Simulation summary

MgS0.875Se0.0625Te0.0625/Zn0.9375Mg0.0625Se on GaAs(001) by HSE06 + SOC => electron barrier from the first layer into the second -0.465 eV, hole barrier from the first layer into the second -0.737 eV, theoretical first layer's gap 3.572 eV, theoretical second layer's gap 2.371 eV
Pnma MoO3(100) on Fm-3m ZrO2(110) by r2SCAN+rVV10 => work of separation 0.70 J/m², shortest distance across 2.25 Å, interface dipole 1.12 eV
delafossite PtCoO2(0001) on a rock-salt KH(100) substrate by r2SCAN+rVV10 => shortest distance across 1.56 Å, interface dipole 4.15 eV
orthorhombic MoO3(100) on tetragonal AgLaOS(103) by r2SCAN+rVV10 with HSE06 band edges => valence offset (film less substrate) -2.84 eV, conduction offset (film less substrate) -2.03 eV